Calculations on a (0 0 1) slab of tetragonal Rh2MoO6 [P42/mnm, tetragonal] (18.0 Å film) with HSE06 hybrid DFT (remark: doubtful: it includes the strain energy of another functional's geometry) yield a surface energy per unit area of 1.5 J m-2.
With r2SCAN+SOC, we obtain for a (1 0 0) slab of tetragonal CaSc2Pd2 [P4/mbm, tetragonal] (3.9 Å film) a DOS near EF (about ±0.2 eV) of 1.045 states/eV per atom.
Calculations on monoclinic Al3Ga3N2P3As [Cm, monoclinic] with PET-OMat-S+D3(BJ) (machine-learned potential) yield a Voigt–Reuss–Hill shear modulus of 55.51 GPa, a Young's modulus (Voigt–Reuss–Hill average) of 140.3 GPa, a maximum zone-centre vibrational frequency of the computational cell of 548.5 1/cm, a mixing energy relative to Ga6N2P3As and Al6N2P3As in the Cm structure of 8.936 meV/atom, a Poisson's ratio (Voigt–Reuss–Hill average) of 0.264 and a HV (empirical estimate) of 8.382 GPa.
Calculations on Te at the Ge position in thortveitite-type Sc2Ge2O7 (1 in 6) with PET-OMat-S (machine-learned potential) yield a substitutional energy of 3.4 eV.
Calculations on a neutral Cu-site vacancy in tetragonal RuCuAl4 [P4/mmm, tetragonal] (24-atom cell) with DFT (PBEsol) yield a DOS near EF (about ±0.4 eV) of 0.482 states/eV per atom.
Calculations on a (110)-oriented slab of Mg2Cr2O7 (about 15 Å thick (on the ordered crystal's own axes)) with DFT (PBEsol) yield a calculated band gap of 0.4 eV.
With BEEF-vdW, we obtain for a (0 1 0) slab of orthorhombic Sc2Te3 [Immm, orthorhombic] (14.4 Å film) (remark: doubtful: it includes the strain energy of another functional's geometry) a surface energy per unit area of 0.3 J m-2.
With HSE03+SOC, we obtain for the (10-11) surface of YScO3 [R-3] (9.1 Å film) a calculated band gap of 4.0 eV. In experiments on YScO3 (amorphous), the band gap is 6.0 eV (film).
Calculations on a neutral Sc vacancy (14-fold site) in Sc4Rh2PtGa [R-3m] (32-atom cell, from the pure elements) with r2SCAN meta-GGA yield an energy of formation of 1.9 eV.
With r2SCAN+SOC, we obtain for a neutral vanadium-site vacancy in cubic Hf3VC4 [Pm-3m, cubic] (32-atom cell, from the pure elements) (remark: doubtful: it includes the strain energy of another functional's geometry) an energy of formation of 5.1 eV.
With HSE06 hybrid DFT, we obtain for a (0 0 1) slab of tetragonal Pb8Te [I4/mmm, tetragonal] (7.5 Å film) an electron work function of 3.8 eV.
With HSE06 hybrid DFT, we obtain for a (001)-oriented slab of Mg3PdIn (about 9 Å thick (on the ordered crystal's own axes)) (remark: doubtful) a DOS near EF (about ±0.2 eV) of 0.380 states/eV per atom.
With r2SCAN+D3(BJ), we obtain for monoclinic Sn2CdHgSe4 [Pm, monoclinic] a calculated band gap of 0.5 eV.
Calculations on neutral interstitial O in trigonal Ti10Si7 [P-31m, trigonal] (34-atom cell) with r2SCAN meta-GGA yield a maximum host-atom displacement of 0.272 Å.
With HSE06 hybrid DFT, we obtain for S at the O position (site 1 of 4) in orthorhombic PbB4O7 [Pmn21, orthorhombic] (1 in 28) an a-axis lattice constant of 11.22 Å, a length of lattice vector b of 4.476 Å, a unit-cell edge length c of 4.256 Å, a mean dopant-site bond length (CN = 2) of 1.900 Å and a relative change in volume per atom of 4.033 %.
With HSE06 hybrid DFT, we obtain for a (1 0 0) slab of monoclinic PdNiSn [P21/m, monoclinic] (7.7 Å film) a DOS near EF (about ±0.2 eV) of 0.427 states/eV per atom.
Calculations on Rh substituting for Co (14-fold site) in RuCo2Ni2Al5 [Cm] (1 in 6) with PET-OMat-S (machine-learned potential) yield a substitutional energy of -0.9 eV.
Calculations on hexagonal Ti3Cu4Si2 [P-62m, hexagonal] with AM05 (remark: doubtful: it includes the strain energy of another functional's geometry) yield a formation enthalpy of -0.5 eV per atom.
Calculations on tetragonal Rb2NbO3F [I4mm, tetragonal] with DFT (PBEsol) yield a hole conductivity effective mass (directional harmonic mean) of 1.649 m_0.
With r2SCAN meta-GGA, we obtain for a (0 1 0) slab of monoclinic FeCr2Se4 [C2/m, monoclinic] (3.6 Å film) a surface energy per unit area of 0.5 J m-2.
With DFT (PBEsol), we obtain for orthorhombic Y2NiPdAs2 [Pmc21, orthorhombic] a density of 7.354 g/cm^3, an avg. NN distance rNN of 2.555 Å, an a-axis lattice constant of 4.131 Å, a length of lattice vector b of 7.202 Å, a unit-cell edge length c of 7.480 Å and a mean interatomic distance between palladium and its 12 nearest neighbouring atoms of 3.104 Å.
With HSE06 hybrid DFT, we obtain for monoclinic V4CrW [P2/m, monoclinic] a calculated band gap of 0.0 eV.
Calculations on tetragonal BaAu2GeSn [P4/nmm, tetragonal] with r2SCAN meta-GGA yield an a-axis lattice constant of 4.671 Å and a unit-cell edge length c of 11.16 Å.
With DFT (PBEsol), we obtain for Ti at the vanadium position (13-fold site) in a sheet of V3S2 (16.7% Ti) (remark: doubtful) an electron work function of 4.3 eV.